compound, case, method, remark, result
isolated neutral Ga–Pt atom pair, "lowest-energy state found, zero impact parameter, as a function of c.m. collision energy", scalar-relativistic r²SCAN, "not checked against measurements; lacks spin-orbit coupling, which matters here", classical turning point at 1 eV 1.736 Å; classical turning point at 3 eV 1.679 Å; classical turning point at 10 eV 1.551 Å; classical turning point at 30 eV 1.370 Å; classical turning point at 100 eV 1.130 Å
isolated neutral Ni–Rh atom pair, "lowest-energy state found, zero impact parameter, as a function of c.m. collision energy", scalar-relativistic r²SCAN, not checked against measurements, classical turning point at 1000 eV 0.605 Å; classical turning point at 3000 eV 0.4322 Å
isolated neutral B–N atom pair, "lowest-energy state found, zero impact parameter, as a function of c.m. collision energy", scalar-relativistic r²SCAN, not checked against measurements, classical turning point at 1000 eV 0.1888 Å; classical turning point at 3000 eV 0.0970 Å
isolated neutral Be–Cl atom pair, "lowest-energy state found, zero impact parameter, as a function of c.m. collision energy", scalar-relativistic Hartree-Fock, not checked against measurements, classical turning point at 1 eV 1.338 Å; classical turning point at 3 eV 1.278 Å; classical turning point at 10 eV 1.144 Å; classical turning point at 30 eV 0.950 Å; classical turning point at 100 eV 0.662 Å; classical turning point at 300 eV 0.4425 Å
isolated neutral Zr–Sn atom pair, "lowest-energy state found, zero impact parameter, as a function of c.m. collision energy", scalar-relativistic PBE0, not checked against measurements, classical turning point at 1 eV 2.074 Å; classical turning point at 3 eV 1.970 Å; classical turning point at 10 eV 1.769 Å; classical turning point at 30 eV 1.515 Å; classical turning point at 100 eV 1.211 Å; classical turning point at 300 eV 0.942 Å
isolated neutral Fe–Rh atom pair, "lowest-energy state found, zero impact parameter, as a function of c.m. collision energy", scalar-relativistic MP2, not checked against measurements, classical turning point at 100 eV 1.008 Å; classical turning point at 300 eV 0.803 Å; classical turning point at 1000 eV 0.601 Å; classical turning point at 3000 eV 0.424 Å
isolated neutral C–P atom pair, "lowest-energy state found, zero impact parameter, as a function of c.m. collision energy", scalar-relativistic PBE0, not checked against measurements, classical turning point at 1000 eV 0.296 Å; classical turning point at 3000 eV 0.1667 Å
an isolated pair of neutral C and Y atoms, "lowest electronic state found, head-on collision, by centre-of-mass energy", scalar-relativistic ωB97M-V, not checked against measurements, classical turning point at 1000 eV 0.3953 Å; classical turning point at 3000 eV 0.2486 Å
isolated neutral Ru–I atom pair, "lowest-energy state found, zero impact parameter, as a function of c.m. collision energy", scalar-relativistic CCSD(T), not checked against measurements, classical turning point at 1000 eV 0.715 Å; classical turning point at 3000 eV 0.516 Å
isolated neutral In–Tl atom pair, "lowest-energy state found, zero impact parameter, as a function of c.m. collision energy", scalar-relativistic MP2, "not checked against measurements; lacks spin-orbit coupling, which matters here", classical turning point at 1 eV 2.173 Å; classical turning point at 3 eV 2.032 Å; classical turning point at 10 eV 1.803 Å; classical turning point at 30 eV 1.560 Å; classical turning point at 100 eV 1.285 Å
homonuclear pair of neutral palladium atoms in isolation, "lowest-energy state found, zero impact parameter, as a function of c.m. collision energy", scalar-relativistic PBE0, not checked against measurements, classical turning point at 1000 eV 0.698 Å; classical turning point at 3000 eV 0.501 Å
isolated neutral P–Te atom pair, "lowest-energy state found, zero impact parameter, as a function of c.m. collision energy", scalar-relativistic PBE0, not checked against measurements, classical turning point at 1 eV 1.795 Å; classical turning point at 3 eV 1.727 Å; classical turning point at 10 eV 1.582 Å; classical turning point at 30 eV 1.372 Å; classical turning point at 100 eV 1.074 Å; classical turning point at 300 eV 0.812 Å
isolated neutral Zn–Ru atom pair, "lowest-energy state found, zero impact parameter, as a function of c.m. collision energy", scalar-relativistic Hartree-Fock, not checked against measurements, classical turning point at 1000 eV 0.611 Å; classical turning point at 3000 eV 0.4387 Å
isolated neutral Xe–Bi atom pair, "lowest-energy state found, zero impact parameter, as a function of c.m. collision energy", scalar-relativistic MP2, "not checked against measurements; lacks spin-orbit coupling, which matters here", classical turning point at 1 eV 2.946 Å; classical turning point at 3 eV 2.457 Å; classical turning point at 10 eV 2.041 Å; classical turning point at 30 eV 1.707 Å; classical turning point at 100 eV 1.356 Å
an isolated pair of neutral Ru and Te atoms, "lowest electronic state found, head-on collision, by centre-of-mass energy", scalar-relativistic LDA, not checked against measurements, classical turning point at 1000 eV 0.710 Å; classical turning point at 3000 eV 0.512 Å
isolated neutral N–As atom pair, "lowest-energy state found, zero impact parameter, as a function of c.m. collision energy", scalar-relativistic Hartree-Fock, not checked against measurements, classical turning point at 1000 eV 0.389 Å; classical turning point at 3000 eV 0.2433 Å
isolated neutral Zr–Pb atom pair, "lowest-energy state found, zero impact parameter, as a function of c.m. collision energy", scalar-relativistic MP2, "not checked against measurements; lacks spin-orbit coupling, which matters here; less sure, as one determinant describes the pair poorly", classical turning point at 10 eV 1.816 Å
isolated neutral Sc–Kr atom pair, "lowest-energy state found, zero impact parameter, as a function of c.m. collision energy", scalar-relativistic LDA, not checked against measurements, classical turning point at 1000 eV 0.548 Å; classical turning point at 3000 eV 0.3796 Å
isolated neutral I–Cs atom pair, "lowest-energy state found, zero impact parameter, as a function of c.m. collision energy", scalar-relativistic r²SCAN, not checked against measurements, classical turning point at 1000 eV 0.753 Å; classical turning point at 3000 eV 0.539 Å
homonuclear pair of neutral neon atoms in isolation, "lowest-energy state found, zero impact parameter, as a function of c.m. collision energy", scalar-relativistic MP2, the same calculation in r2SCAN missed its lab check on noble gases' repulsion below 80 eV, classical turning point at 1000 eV 0.3081 Å; classical turning point at 3000 eV 0.1763 Å
an isolated pair of neutral Ar and Re atoms, "lowest electronic state found, head-on collision, by centre-of-mass energy", scalar-relativistic LDA, not checked against measurements, classical turning point at 300 eV 0.836 Å; classical turning point at 1000 eV 0.600 Å; classical turning point at 3000 eV 0.4253 Å
isolated neutral Ge–Tl atom pair, "lowest-energy state found, zero impact parameter, as a function of c.m. collision energy", scalar-relativistic ωB97M-V, "not checked against measurements; lacks spin-orbit coupling, which matters here", classical turning point at 1 eV 2.029 Å; classical turning point at 3 eV 1.899 Å; classical turning point at 10 eV 1.674 Å; classical turning point at 30 eV 1.436 Å; classical turning point at 100 eV 1.167 Å
isolated neutral Mg–Ga atom pair, "lowest-energy state found, zero impact parameter, as a function of c.m. collision energy", scalar-relativistic PBE0, not checked against measurements, classical turning point at 1000 eV 0.4507 Å; classical turning point at 3000 eV 0.2981 Å
isolated neutral Ir–Bi atom pair, "lowest-energy state found, zero impact parameter, as a function of c.m. collision energy", scalar-relativistic LDA, not checked against measurements, classical turning point at 300 eV 1.053 Å; classical turning point at 1000 eV 0.800 Å; classical turning point at 3000 eV 0.601 Å
isolated neutral Co–Ge atom pair, "lowest-energy state found, zero impact parameter, as a function of c.m. collision energy", scalar-relativistic PBE0, not checked against measurements, classical turning point at 1 eV 1.696 Å; classical turning point at 3 eV 1.610 Å; classical turning point at 10 eV 1.441 Å; classical turning point at 30 eV 1.232 Å; classical turning point at 100 eV 0.992 Å; classical turning point at 300 eV 0.774 Å
isolated neutral Na–Ti atom pair, "lowest-energy state found, zero impact parameter, as a function of c.m. collision energy", scalar-relativistic r²SCAN, not checked against measurements, classical turning point at 1000 eV 0.4103 Å; classical turning point at 3000 eV 0.254 Å
isolated neutral Fe–Pb atom pair, "lowest-energy state found, zero impact parameter, as a function of c.m. collision energy", scalar-relativistic Hartree-Fock, not checked against measurements, classical turning point at 1000 eV 0.662 Å; classical turning point at 3000 eV 0.4822 Å
isolated neutral Y–La atom pair, "lowest-energy state found, zero impact parameter, as a function of c.m. collision energy", scalar-relativistic CCSD(T), not checked against measurements; a point of its curve is missing, classical turning point at 3000 eV 0.504 Å
isolated neutral C–Hf atom pair, "lowest-energy state found, zero impact parameter, as a function of c.m. collision energy", scalar-relativistic LDA, not checked against measurements, classical turning point at 300 eV 0.633 Å; classical turning point at 1000 eV 0.4344 Å; classical turning point at 3000 eV 0.2887 Å
isolated neutral S–Ga atom pair, "lowest-energy state found, zero impact parameter, as a function of c.m. collision energy", scalar-relativistic r²SCAN, not checked against measurements, classical turning point at 1 eV 1.577 Å; classical turning point at 3 eV 1.518 Å; classical turning point at 10 eV 1.384 Å; classical turning point at 30 eV 1.188 Å; classical turning point at 100 eV 0.921 Å; classical turning point at 300 eV 0.701 Å
an isolated pair of neutral N and Ir atoms, "lowest electronic state found, head-on collision, by centre-of-mass energy", scalar-relativistic CCSD(T), "not checked against measurements; lacks spin-orbit coupling, which matters here", classical turning point at 1 eV 1.278 Å; classical turning point at 3 eV 1.246 Å; classical turning point at 10 eV 1.165 Å; classical turning point at 30 eV 1.036 Å; classical turning point at 100 eV 0.849 Å
isolated neutral Ca–Nb atom pair, "lowest-energy state found, zero impact parameter, as a function of c.m. collision energy", scalar-relativistic CCSD(T), not checked against measurements, classical turning point at 10 eV 1.605 Å; classical turning point at 30 eV 1.347 Å; classical turning point at 100 eV 1.055 Å; classical turning point at 300 eV 0.812 Å; classical turning point at 1000 eV 0.568 Å